At the DFT-PBE level, Fe substituting for Al in CaAl2Si2 (P-3m1) (1 in 12) shows a N(E) within ~0.4 eV of E$_F$ of 0.263 states/eV per atom, a DOS spin polarization near E$_F$ of -15.12 %, a net spin magnetization integrated over the cell of 3.453 μ_B and a largest on-site spin moment of 2.446 μ_B.